Within HSE06, the O(i)–H(i) center in IGZO (space group P2/m) (Ga and Zn ordered in rows, charge 0, spin 1/2, about C1 symmetry, nucleus: Zn with 5 O at 1.96 to 2.05 Å, 2.05 Å from the atom with the most spin) (remark: this charge is never the stable one; the isotropic part lacks core polarization) is found to have a principal component of A(⁶⁷Zn) with the smallest absolute value of -17.6 MHz, a principal component of A(⁶⁷Zn) with the second-largest absolute value of -19.8 MHz and a ⁶⁷Zn A-tensor principal value (largest by magnitude) of -21.2 MHz.
Within HSE06, the point defect v(Zn) in wurtzite zinc(II) oxide (space group P63mc) (charge -1, spin 1/2, about Cs symmetry, nucleus: Zn with 4 O at 1.89 to 2.02 Å, 5.18 Å from the atom with the most spin, mean of 2 alike) (remark: the isotropic part lacks core polarization) is found to have a principal component of A(⁶⁷Zn) with the smallest absolute value of -0.66 MHz, a principal component of A(⁶⁷Zn) with the second-largest absolute value of -1.00 MHz and a ⁶⁷Zn A-tensor principal value (largest by magnitude) of -1.18 MHz.